MgScCH (P4/mmm, no. 123) / PBE / formation energy from the elements -0.2 eV/atom
ordered NiZr0.5Ti0.5O3 (R3, no. 146) / PBE / formation energy from the elements -2.2 eV/atom
Cu3Co2Ni (P4/mmm) / PBE / formation energy from the elements 0.1 eV/atom
GeSi3C3Sn (R3m, no. 160) / vdW-DF-cx / formation energy from the elements 0.0 eV/atom
WNbSe2Te2 (P3m1) / PBE+D3(BJ) / formation energy from the elements -0.4 eV/atom
ordered Zr0.5Ti0.5Si2 (C2/m, no. 12) / LAK (remark: doubtful: it includes the strain energy of another functional's geometry) / formation energy from the elements -0.5 eV/atom
ordered Sc0.8In0.2N (Immm, no. 71) / PBEsol / formation energy from the elements -1.6 eV/atom
InGa7Se8 (P3m1) / r2SCAN+D3(BJ) (remark: doubtful: it includes the strain energy of another functional's geometry) / formation energy from the elements -0.7 eV/atom
tantalum niobium phosphide (TaNb5P6) (Pmm2, no. 25) / PET-OMAD-S (machine-learned potential) / formation energy from the elements -1.1 eV/atom
SnHgSe2 (P-6m2) / rVV10 / formation energy from the elements -0.1 eV/atom
ZrTaCSi (R3m) / PBE / formation energy from the elements -0.6 eV/atom
tin tungsten oxide (SnWO5) (Amm2, no. 38) / r²SCAN (remark: doubtful: it includes the strain energy of another functional's geometry) / formation energy from the elements -1.9 eV/atom
Li6CS (P-6m2, no. 187) / r²SCAN / formation energy from the elements -0.4 eV/atom
Ca2SnPBr3 (P4/mmm, no. 123) / MS2 / formation energy from the elements -1.4 eV/atom
hafnium niobium tantalum carbide (Hf2NbTa2C5) (Imm2, no. 44) / r²SCAN / formation energy from the elements -0.9 eV/atom
K6SiTe (Pmmm, no. 47) / PBEsol / formation energy from the elements -0.2 eV/atom
Nb3Co8Al (R3m) / PBEsol (remark: doubtful: it includes the strain energy of another functional's geometry) / formation energy from the elements -0.2 eV/atom
In2CO3 (P6_3/mcm, no. 193) / rSCAN / formation energy from the elements -1.1 eV/atom
intermetallic ErTbTi2Fe22 (Cm, no. 8) / PBE / formation energy from the elements -0.1 eV/atom
barium zinc fluoride (BaZnF4) (Cmc2_1, no. 36) / PET-MAD-S 1.6 (machine-learned potential) / formation energy from the elements -3.4 eV/atom
potassium scandium titanium oxide (KScTi2O6) (P4/mmm, no. 123) / PBEsol (remark: doubtful: it includes the strain energy of another functional's geometry) / formation energy from the elements -2.9 eV/atom
yttrium platinum bismuth antimonide (Y2Pt2BiSb) (R3m, no. 160) / PBEsol / formation energy from the elements -1.1 eV/atom
In3AlP2N2 (Imm2) / r²SCAN / formation energy from the elements -0.2 eV/atom
scandium bismuth telluride (Sc2Bi2Te3) (R-3m, no. 166) / PBE+D3(BJ) / formation energy from the elements -0.8 eV/atom